{"compound": "gas-phase ion-pair formation e⁻ + SeMe(NHtBu) → SeMe⁻ + NHtBu⁺ (rearranged) + e⁻", "method": "B2GP-PLYP-D3(BJ)//ωB97X-D3(BJ)", "remark": "not checked against measurements", "thermodynamic threshold energy at 0 K [eV]": 5.54}
{"compound": "Si-Ge bond-breaking step in wet etching of SiGe (modeled by the SiH2(GeH3)-GeH3 cluster) by liquid water", "system": "+4 explicit H2O, pure H2O, direct, no adduct", "method": "ωB97M-V/C-PCM//B3LYP-D4", "remark": "this method missed its lab check", "ΔG_RC relative to isolated reactants (T = 25 °C) [kJ mol⁻¹]": 35.8, "ΔG‡(TS1) from separated reactants for Si–O formation, Si–Ge cleavage and H transfer at 25 °C [kJ mol⁻¹]": 130.6, "Gibbs free energy of the intermediate (bond cleaved, new group on the central atom) relative to the separated reactants at 25 °C [kJ mol⁻¹]": 110.4, "Gibbs free energy of TS2 (2 H transfers) relative to the separated reactants at 25 °C [kJ mol⁻¹]": 115.8, "Gibbs free energy change from the separated reactants to the product complex at 25 °C [kJ mol⁻¹]": -20.0}